DFT results

When a complex of the hydrogen interstitial and a tantalum substitutional on hafnium in monoclinic HfO2 in P21/c, monoclinic (charge -1, spin 1/2, about C1 symmetry, nucleus: H with 1 Ta at 1.79 Å and 1 Hf at 2.18 Å, part of the defect, 1.79 Å from the atom with the most spin) is calculated with PBEsol on HSE06 geometries, the isotropic ¹H hyperfine coupling a is -16.7 MHz, the axial ¹H hyperfine coupling b (A∥ = a + 2b) is 5.86 MHz and the net spin on the atom (in its Voronoi cell) is 0.005 electrons.

We ran HSE06 on Zn on Al's site next to interstitial H in α-Al2O3 in R-3c (charge +1, spin 1/2, about C1 symmetry, nucleus: H with 1 O at 0.99 Å, part of the defect, 2.52 Å from the atom with the most spin) and found that its isotropic ¹H hyperfine coupling a is 0.44 MHz, its axial ¹H hyperfine coupling b (A∥ = a + 2b) is 3.31 MHz and its net spin on the atom (in its Voronoi cell) is -0.001 electrons.